Computed values

Task: estimate the r²SCAN result for LiNa₇ in P4/mmm, #123.
Answer: compression modulus 8 GPa

Task: estimate the r²SCAN result for LuNi in Pm-3m.
Answer: compression modulus 105 GPa

Task: estimate the r²SCAN result for NbO₇PTi in P2₁, #4.
Answer: compression modulus 115 GPa

Task: estimate the r2SCAN+rVV10 result for As₄Mg₉Te₅Zn₂ in R3̄m, #166.
Answer: compression modulus 58 GPa

Task: estimate the r²SCAN result for Ga₃Ni₂ in Cm, #8.
Answer: compression modulus 134 GPa

Task: estimate the r²SCAN result for Ba2Hg5In in Pmmn.
Answer: compression modulus 32 GPa

Q: What does r²SCAN give for Al₄OsRe₃Si₄ in P4mm, #99?
A: The compression modulus is 221 GPa.

Q: What does r2SCAN+U give for FeNaNd₂O₆ in P2₁, #4?
A: The compression modulus is 122 GPa.

Q: What does r²SCAN give for BaInMg in P4/nmm, #129?
A: The compression modulus is 27 GPa.

Q: What does r²SCAN give for Al₂₄OsRe₂₃Si₂₄ in Amm2, #38?
A: The compression modulus is 224 GPa.

Task: estimate the r²SCAN result for BeRh₃Y in Pm3̄m, #221.
Answer: compression modulus 161 GPa

Task: estimate the r²SCAN result for Hf₃Si₂Zr in Fmm2, #42.
Answer: compression modulus 144 GPa

Q: What does r2SCAN+U give for Ac₆O₁₃Zn₄ in Cm, #8?
A: The compression modulus is 105 GPa.

Q: What does r²SCAN give for OTi₃ in Cmmm, #65?
A: The compression modulus is 157 GPa.

Q: What does r²SCAN give for As₂O₇Sn in P2₁/c, #14?
A: The compression modulus is 37 GPa.

Task: estimate the r2SCAN+U result for O₁₃Sr₂Ti₆ in C2/m, #12.
Answer: compression modulus 134 GPa

Task: estimate the r2SCAN+rVV10 result for SbSiTe3 in R-3.
Answer: compression modulus 25 GPa

Task: estimate the r²SCAN result for B₄CaRe in Pbam, #55.
Answer: compression modulus 210 GPa

Task: estimate the r²SCAN result for ZrCo2Si2 in I4/mmm.
Answer: compression modulus 200 GPa

Task: estimate the r2SCAN+rVV10 result for Al₂GeSe₈Zn₃ in P4̄, #81.
Answer: compression modulus 49 GPa

Task: estimate the r²SCAN result for AgInS₂Se₂Sn in Imma, #74.
Answer: compression modulus 64 GPa

Q: What does r²SCAN give for double perovskite La₂MgO₆Zr?
A: The compression modulus is 148 GPa.

Task: estimate the r²SCAN result for Cs₂Nb₇O₁₈ in P3̄m1, #164.
Answer: compression modulus 124 GPa

Task: estimate the r2SCAN+rVV10 result for AsGa₂Ge₂Te in R3̄m, #166.
Answer: compression modulus 43 GPa

Q: What does r²SCAN give for Ge₃NiPr in Cmmm, #65?
A: The compression modulus is 101 GPa.

Task: estimate the r2SCAN+rVV10 result for HgSe₂W in P6̄m2, #187.
Answer: compression modulus 44 GPa

Task: estimate the r²SCAN result for La₂Pb₅Sn₃ in Cmmm, #65.
Answer: compression modulus 49 GPa

Q: What does r²SCAN give for Na₁₁S₁₆Sb₃ in P1, #1?
A: The compression modulus is 17 GPa.

Q: What does r²SCAN give for Si₃TeTi₅ in P2₁/c, #14?
A: The compression modulus is 127 GPa.

Q: What does r²SCAN give for AlHf₂Os₄Sb in P4/mmm, #123?
A: The compression modulus is 247 GPa.

Task: estimate the r²SCAN result for Co₃SiTi₂ in P6₃/mmc, #194.
Answer: compression modulus 214 GPa

Task: estimate the r²SCAN result for BaSc2Se4 in Pmmn.
Answer: compression modulus 45 GPa